Simulation summary

Calculations on gaseous MoCl3(NCMe)2⁻ (quintet, in loosely held pieces, anion of: bis(acetonitrile)trichloromolybdenum) with ωB97M-V//ωB97X-D3(BJ) (remark: a ground state's spin is unsure) yield a triplet energy relative to the quintet (without ZPE) of 0.09 eV.